First-principles data

ordered PbS₀.₆₂₅Se₀.₃₇₅ in C2/m, #12, C2/m configuration, 46% heteroatomic pairs / PET-OMat-S (machine-learned potential) / elastic Debye temperature θD 197.2 K
Pb₂SnS₃ in Immm, #71, Imm2 starting structure / r2SCAN meta-GGA / elastic Debye temperature θD 246.0 K
ordered Mg₀.₂₅Zn₀.₇₅Se₀.₂₅Te₀.₇₅ in R3m, #160 / DFT (PBEsol) / elastic Debye temperature θD 223.1 K
LiSiNO in Pmmn, #59 / DFT (PBEsol) / elastic Debye temperature θD 1088 K
NbMoN₂ in P-6m2, #187 / DFT (PBEsol) / elastic Debye temperature θD 729.2 K
Al2PAs in Pmn21 / MACE-MPA-0 (machine-learned potential) / elastic Debye temperature θD 416.2 K
HfTiN in P4/nmm, on the lattice of HfCrN / DFT (PBEsol) (remark: doubtful) / elastic Debye temperature θD 501.7 K
RbAg₂PS₄ in I-42m, #121 / DFT (PBEsol) / elastic Debye temperature θD 216.6 K